{"compound": "molybdenum diphosphide", "space_group": "No. 191", "method": "N12-SX", "D(E) averaged from about 0.2 eV below to about 0.2 eV above E_F [states/eV per atom]": 0.407}
{"compound": "ScAuSn5", "space_group": "P4/mmm", "system": "on the lattice of ScAuIn5", "method": "HSE", "remark": "doubtful", "D(E) averaged from about 0.2 eV below to about 0.2 eV above E_F [states/eV per atom]": 0.518}
{"compound": "LiYbAg2P2", "space_group": "No. 164", "method": "r²SCAN+rVV10", "D(E) averaged from about 0.2 eV below to about 0.2 eV above E_F [states/eV per atom]": 0.883}
{"compound": "Cr2ZnN", "space_group": "No. 194", "method": "MS0", "D(E) averaged from about 0.2 eV below to about 0.2 eV above E_F [states/eV per atom]": 0.834}
{"compound": "YRu", "space_group": "No. 194", "method": "r²SCAN", "D(E) averaged from about 0.2 eV below to about 0.2 eV above E_F [states/eV per atom]": 0.380, "mean Fermi speed [10⁵ m/s]": 7.170, "Voigt–Reuss–Hill shear modulus [GPa]": 40.24, "VRH-averaged elastic modulus E [GPa]": 107.0, "energy per atom referenced to the CsCl-type structure [meV atom⁻¹]": 7.91, "Poisson's ratio (Hill)": 0.330}
{"compound": "ErIrSi3", "space_group": "I4mm", "system": "+0.8% uniaxial strain along [001]", "method": "PBEsol+SOC", "D(E) averaged from about 0.2 eV below to about 0.2 eV above E_F [states/eV per atom]": 1.350, "largest local spin magnetic moment μ_spin [μB]": 2.351, "largest orbital moment magnitude on any atom [μB]": 3.593}
{"compound": "MnP-type PdGe", "space_group": "Pnma", "method": "optPBE-vdW", "D(E) averaged from about 0.2 eV below to about 0.2 eV above E_F [states/eV per atom]": 0.272}
{"compound": "LaCoSn6", "space_group": "P4/mmm", "method": "optB86b-vdW", "D(E) averaged from about 0.2 eV below to about 0.2 eV above E_F [states/eV per atom]": 0.794}
{"compound": "beta-MoGe2", "space_group": "I4/mmm", "system": "+1.6% uniaxial strain along [110]", "method": "TM", "D(E) averaged from about 0.2 eV below to about 0.2 eV above E_F [states/eV per atom]": 0.194, "mean Fermi speed [10⁵ m/s]": 4.127, "strain energy per atom [meV atom⁻¹]": 3.826, "uniaxial normal stress (compression negative) [GPa]": 5.716}
{"compound": "Co2GaGe", "space_group": "No. 225", "system": "+1.5% uniaxial strain along [111]", "method": "SCAN", "D(E) averaged from about 0.2 eV below to about 0.2 eV above E_F [states/eV per atom]": 0.323, "mean Fermi speed [10⁵ m/s]": 6.196, "spin polarization around the Fermi energy [%]": 21.87, "largest local spin magnetic moment μ_spin [μB]": 0.826, "strain energy per atom [meV atom⁻¹]": 0.711, "uniaxial normal stress (compression negative) [GPa]": 1.588}
{"compound": "Ag5NiSn2", "space_group": "No. 160", "method": "GGA-PBEsol", "D(E) averaged from about 0.2 eV below to about 0.2 eV above E_F [states/eV per atom]": 0.356}
{"compound": "LaYSbP", "space_group": "No. 160", "method": "WC", "D(E) averaged from about 0.2 eV below to about 0.2 eV above E_F [states/eV per atom]": 0.167, "mean Fermi speed [10⁵ m/s]": 5.366}
{"compound": "V2MoO6", "space_group": "No. 162", "method": "r²SCAN+SOC", "D(E) averaged from about 0.2 eV below to about 0.2 eV above E_F [states/eV per atom]": 0.270, "largest local spin magnetic moment μ_spin [μB]": 1.459, "largest orbital moment magnitude on any atom [μB]": 0.058}
{"compound": "ZnInGeAs3", "space_group": "Cm", "system": "+1.5% biaxial strain in the (001) plane", "method": "optB88-vdW", "D(E) averaged from about 0.2 eV below to about 0.2 eV above E_F [states/eV per atom]": 0.038}
{"compound": "Ta5W2", "space_group": "No. 12", "system": "-1% biaxial strain in the (001) plane", "method": "GGA-PBEsol", "D(E) averaged from about 0.2 eV below to about 0.2 eV above E_F [states/eV per atom]": 0.900, "strain energy per atom [meV atom⁻¹]": 3.792, "average of the two in-plane principal stresses (tension taken as positive) [GPa]": -3.755}
{"compound": "TiCoSi", "space_group": "P-62m", "system": "+0.75% shear strain between [11-20] and [0001]", "method": "GGA-PBEsol", "D(E) averaged from about 0.2 eV below to about 0.2 eV above E_F [states/eV per atom]": 0.723, "strain energy per atom [meV atom⁻¹]": 0.291, "stress in shear [GPa]": 1.007}